Task: estimate the ωB97M-V//ωB97X-D3(BJ) result for the gas-phase dissociation TeMeBr → TeBr + CH3 (remark: not checked against measurements).
Answer: bond dissociation energy D_0 2.18 eV

Task: estimate the PBE0-D3(BJ)//ωB97X-D3(BJ) result for the gas-phase dissociation AlMe3(thf) → AlMe2(thf) + CH3 (thf: tetrahydrofuran) (remark: not checked against measurements).
Answer: bond dissociation energy D_0 3.52 eV

Task: estimate the CCSD(T)//ωB97X-D3(BJ) result for the gas-phase dissociation PhOMe → OPh + CH3 (parent molecule: anisole) (remark: not checked against measurements).
Answer: bond dissociation energy D_0 2.76 eV

Q: What does ωB97M-V//ωB97X-D3(BJ) give for the gas-phase dissociation Si(OMe)3(StBu) → Si(OMe)2(StBu) + OCH3 (remark: not checked against measurements)?
A: The bond dissociation energy D_0 is 5.21 eV.

Q: What does B2GP-PLYP-D3(BJ)//ωB97X-D3(BJ) give for cleavage of the Ru(C4H6)(CO)2–CO bond in gas-phase Ru(C4H6)(CO)3 (ligand: butadiene) (remark: not checked against measurements)?
A: The bond dissociation energy D_0 is 1.84 eV.

Task: estimate the ωB97M-V//ωB97X-D3(BJ) result for gas-phase RuF2(CO)4 fragmenting into RuF(CO)4 and atomic fluorine (remark: not checked against measurements).
Answer: bond dissociation energy D_0 3.99 eV

Q: What does r²SCAN-D4//ωB97X-D3(BJ) give for the fragmentation of TeCl into tellurium and chlorine atoms in the vapor phase (remark: not checked against measurements)?
A: The bond dissociation energy D_0 is 2.73 eV.

Task: estimate the ωB97M-V//ωB97X-D3(BJ) result for cleavage of the BCl3–H2O bond in gas-phase BCl3(OH2) (remark: not checked against measurements).
Answer: bond dissociation energy D_0 0.24 eV

Task: estimate the CCSD(T)//ωB97X-D3(BJ) result for gas-phase GeF2Br2 fragmenting into GeFBr2 and atomic fluorine (remark: not checked against measurements).
Answer: bond dissociation energy D_0 5.19 eV

Task: estimate the CCSD(T)//ωB97X-D3(BJ) result for cleavage of the CF2–CF bond in gas-phase C2F3 (parent molecule: trifluorovinyl radical) (remark: not checked against measurements).
Answer: bond dissociation energy D_0 2.69 eV

Task: estimate the B2GP-PLYP-D3(BJ)//ωB97X-D3(BJ) result for the gas-phase dissociation InEt2(hmds) → InEt(hmds) + C2H5 (hmds: bis(trimethylsilyl)amido) (remark: not checked against measurements).
Answer: bond dissociation energy D_0 2.43 eV

Q: What does r²SCAN-D4//ωB97X-D3(BJ) give for the gas-phase dissociation GaBr3(SMe2) → GaBr2(SMe2) + Br (remark: not checked against measurements)?
A: The bond dissociation energy D_0 is 3.72 eV.

Q: What does CCSD(T)//ωB97X-D3(BJ) give for the gas-phase dissociation SiFClBrI → SiFBrI + Cl (remark: not checked against measurements)?
A: The bond dissociation energy D_0 is 4.61 eV.

Q: What does r²SCAN-D4//ωB97X-D3(BJ) give for the gas-phase dissociation CF3NF2 → NF2CF2 + F (parent molecule: pentafluoromethylamine) (remark: not checked against measurements)?
A: The bond dissociation energy D_0 is 5.23 eV.

Q: What does PBE0-D3(BJ)//ωB97X-D3(BJ) give for gas-phase TiCl3I fragmenting into TiCl3 and atomic iodine (remark: not checked against measurements)?
A: The bond dissociation energy D_0 is 2.38 eV.

Q: What does r²SCAN-D4//ωB97X-D3(BJ) give for the gas-phase dissociation GaMe(O2CH) → Ga(O2CH) + CH3 (remark: not checked against measurements)?
A: The bond dissociation energy D_0 is 1.09 eV.

Task: estimate the B2GP-PLYP-D3(BJ)//ωB97X-D3(BJ) result for gas-phase GaH(PH3) fragmenting into Ga(PH3) and atomic hydrogen (remark: not checked against measurements).
Answer: bond dissociation energy D_0 2.72 eV

Q: What does PBE0-D3(BJ)//ωB97X-D3(BJ) give for gas-phase HfF2(NH2) fragmenting into HfF(NH2) and atomic fluorine (remark: not checked against measurements; the spin-orbit correction may lower a closed shell slightly too much)?
A: The bond dissociation energy D_0 is 6.78 eV.

Task: estimate the PBE0-D3(BJ)//ωB97X-D3(BJ) result for gas-phase MoHF3 fragmenting into MoHF2 and atomic fluorine (remark: not checked against measurements).
Answer: bond dissociation energy D_0 5.10 eV

Q: What does ωB97M-V//ωB97X-D3(BJ) give for gas-phase SiF3(NCO) fragmenting into SiF2(NCO) and atomic fluorine (remark: not checked against measurements)?
A: The bond dissociation energy D_0 is 7.03 eV.

Q: What does r²SCAN-D4//ωB97X-D3(BJ) give for gas-phase WHCl2 fragmenting into WHCl and atomic chlorine (remark: not checked against measurements)?
A: The bond dissociation energy D_0 is 4.55 eV.

Task: estimate the ωB97M-V//ωB97X-D3(BJ) result for the gas-phase dissociation SnMeF2 → SnMeF + F (remark: not checked against measurements).
Answer: bond dissociation energy D_0 3.55 eV

Task: estimate the B2GP-PLYP-D3(BJ)//ωB97X-D3(BJ) result for gas-phase GeHF2 fragmenting into GeF2 and atomic hydrogen (remark: not checked against measurements).
Answer: bond dissociation energy D_0 0.97 eV

Q: What does PBE0-D3(BJ)//ωB97X-D3(BJ) give for the gas-phase dissociation GeMeI3 → GeMeI2 + I (remark: not checked against measurements)?
A: The bond dissociation energy D_0 is 2.61 eV.

Task: estimate the B2GP-PLYP-D3(BJ)//ωB97X-D3(BJ) result for the gas-phase dissociation Mo(EtCp)(CO) → Mo(CO) + EtCp (remark: not checked against measurements; spin-contaminated).
Answer: bond dissociation energy D_0 4.61 eV

Q: What does ωB97M-V//ωB97X-D3(BJ) give for the gas-phase dissociation SiMe(CF3) → Si(CF3) + CH3 (remark: not checked against measurements)?
A: The bond dissociation energy D_0 is 3.36 eV.

Q: What does B2GP-PLYP-D3(BJ)//ωB97X-D3(BJ) give for the gas-phase dissociation Pt(PMe3) → Pt + PMe3 (remark: not checked against measurements; includes a large, rough spin-orbit shift; a ground state's spin is unsure)?
A: The bond dissociation energy D_0 is 3.49 eV.

Q: What does ωB97M-V//ωB97X-D3(BJ) give for gas-phase POCl3 fragmenting into POCl2 and atomic chlorine (remark: not checked against measurements)?
A: The bond dissociation energy D_0 is 3.71 eV.

Task: estimate the CCSD(T)//ωB97X-D3(BJ) result for the gas-phase dissociation AlFBr2 → AlFBr + Br (remark: not checked against measurements).
Answer: bond dissociation energy D_0 4.24 eV

Q: What does CCSD(T)//ωB97X-D3(BJ) give for the gas-phase dissociation PH2Me → PH2 + CH3 (remark: not checked against measurements)?
A: The bond dissociation energy D_0 is 2.98 eV.

Task: estimate the r²SCAN-D4//ωB97X-D3(BJ) result for the gas-phase dissociation MoCl(NMe2) → MoCl + NMe2 (remark: not checked against measurements).
Answer: bond dissociation energy D_0 2.90 eV

Task: estimate the B2GP-PLYP-D3(BJ)//ωB97X-D3(BJ) result for cleavage of the La(OH)2–OH bond in gas-phase La(OH)3 (remark: not checked against measurements).
Answer: bond dissociation energy D_0 5.15 eV